Computed values

- Ag2SrSi2 (I4/mmm), Ba_Sr defect, substitution level 1/5: DFT-r2SCAN DOS near EF (about ±0.4 eV) 0.302 states/eV per atom
- Ta2MoSi2C5 (P3m1): DFT (LDA) DOS near EF (about ±0.4 eV) 0.438 states/eV per atom